First-principles data

a-Co87Nb13; r2SCAN (remark: a learned potential made the glass); density (d): 8.911 g/cm^3; mean number of nearest neighbours: 12.6; bond length averaged over all bonds: 2.567 angstrom; formation energy relative to the pure elements: 0.0887 eV per atom